First-principles data

## tetragonal yttrium iron phosphide YFe₄P₂ (space group P4₂/mnm, #136), double counting: fixed, kelvin: 600
r2SCAN+DMFT at 600 K with a fixed double counting results
spectral weight on magnetic ions normalised to the total at the poorer edge of the DMFT energy gap, assigned 0 if there is no gap or a broad band sets it: 0.00 %